DFT results

| compound | system | theory | remark | harmonic wavenumber [cm-1] | anharmonic wavenumber (Morse estimate) [cm-1] | harmonic wavenumber with D in place of H [cm-1] |
|---|---|---|---|---|---|---|
| OH-terminated α-cristobalite SiO2(101) with 4.9 single Si-OH groups per nm² | band of the O-H stretch of OH bonded to Si (one mode per cell) at the reacting site after the step O-HfBr3* + H → O-HfBr2* + HBr (earlier: HfBr4 binds at O-H and loses Br as HBr), 1.6 nm² surface cell | r²SCAN+rVV10 | such values missed their lab check in r2SCAN+rVV10; the product may have lower forms | 3817 | 3630 | 2780 |